r2SCAN+U gives BaFeF6 (I4/mmm) an asymptotic Curie temperature of 13 K.